Computed values

Si(110) covered with hydrogen except at the reacting site, band of the P-H stretch of PH2 bonded to Si (2 modes per cell) at the reacting site after the step PH3(g) → PH2* + H* (at two bonded surface atoms (bare Si and bare Si)), supercell cross-section 1.3 nm² by r2SCAN+rVV10 (remark: the product may have lower forms) -> d$_{avg}$ of the bonds involved in the stretching mode 1.419 angstrom, Cartesian spring constant between the bonded atoms along the internuclear axis 19.9 eV/Å²
AlN(10-10) slab with a single H adsorbed on every top-layer N and a single NH$_2$ on every top-layer Al, band of the N-C stretch of CH2 bonded to C and N (mixed with the N-C stretch of CH3 bonded to N; skeletal bend at Hf bonded to five N; one mode per cell) at the reacting site after the step N-H* + Hf(NEtMe)4 → N-Hf(NEtMe)3* + HNEtMe, supercell cross-section 0.9 nm² by r2SCAN+rVV10 (remark: the product may have lower forms) -> d$_{avg}$ of the bonds involved in the stretching mode 1.451 angstrom
chlorinated α-Al2O3(0001), with 5.1 terminal Cl and 5.1 bridging OH per nm², band of the O-H stretch of OH bonded to three Al (7 modes per cell), 1.4 nm² cell by r2SCAN+rVV10 -> d$_{avg}$ of the bonds involved in the stretching mode 0.975 angstrom, Cartesian spring constant between the bonded atoms along the internuclear axis 43.8 eV/Å²
amorphous SiO$_2$ with a surface OH density of 4.1 nm⁻², band of the Si-O stretch of O bonded to Hf and Si (mixed with the symmetric Hf-O stretch of O bonded to Hf and Si; motion of the slab's own bonds; the higher in wavenumber of 2 such; one mode per cell) at the reacting site before the step O-H* + (O)2HfCl2* → (O)3HfCl* + HCl (earlier: HfCl4 binds at O-H and loses Cl as HCl, then the grafted group loses Cl as HCl to another O-H), supercell cross-section 1.5 nm² by rev-vdW-DF2 (remark: one small patch, and a learned potential made the glass) -> d$_{avg}$ of the bonds involved in the stretching mode 1.609 angstrom
(0001) facet of hexagonal wurtzite ZnO hydroxylated to 5.6 bridging OH sites per nm², band of the symmetric C-H stretch of CH3 bonded to Si (3 modes per cell) at the reacting site after the step O-H* + SiMe3(NMe2) → O-SiMe3* + HNMe2, supercell cross-section 1.1 nm² by rev-vdW-DF2 (remark: the slab has an unscreened polarization field; the product may have lower forms) -> d$_{avg}$ of the bonds involved in the stretching mode 1.104 angstrom
β-Si$_3$N$_4$(0001) with 6.0 NH$_2$/nm² and 6.0 NH/nm², band of the symmetric N-H stretch of hydrogen-bonded NH2 bonded to Hf and Si (one mode per cell) at the reacting site before the step N-HfCl3* + NH3 → N-HfCl2(NH2)* + HCl (earlier: HfCl4 binds at N-H and loses Cl as HCl), supercell cross-section 1.5 nm² by rev-vdW-DF2 -> d$_{avg}$ of the bonds involved in the stretching mode 1.031 angstrom
hydroxylated m-HfO$_2$(-111) surface (coverages in nm⁻²: terminal OH 2.3, bridging OH 2.3, H$_2$O 2.3), band of the free O-H stretch of hydrogen-bonded OH2 bonded to Hf (3 modes per cell), supercell cross-section 1.3 nm² by rev-vdW-DF2 -> d$_{avg}$ of the bonds involved in the stretching mode 0.979 angstrom
Ge(110) covered with hydrogen except at the reacting site, band of the symmetric Si-Cl stretch of Cl bonded to Si (one mode per cell) at the reacting site after the step SiH2Cl2(g) → SiHCl2* + H* (at two bonded surface atoms (bare Ge and bare Ge)), supercell cross-section 1.4 nm² by rev-vdW-DF2 (remark: the product may have lower forms) -> d$_{avg}$ of the bonds involved in the stretching mode 2.074 angstrom
pristine Ru(0001), band of the symmetric Ru-F stretch of F bonded to three Ru (one mode per cell) at the reacting site after the step MoF6 → MoF5* + F*, supercell cross-section 1.0 nm² by r2SCAN+rVV10 (remark: the product may have lower forms) -> d$_{avg}$ of the bonds involved in the stretching mode 2.245 angstrom, Cartesian spring constant between the bonded atoms along the internuclear axis 2.2 eV/Å²
hydroxylated m-ZrO$_2$(-111) surface (coverages in nm⁻²: terminal OH 2.3, bridging OH 2.3, H$_2$O 2.3), band of the free O-H stretch of hydrogen-bonded OH2 bonded to Zr (3 modes per cell), supercell cross-section 1.3 nm² by DFT-PBEsol -> d$_{avg}$ of the bonds involved in the stretching mode 0.978 angstrom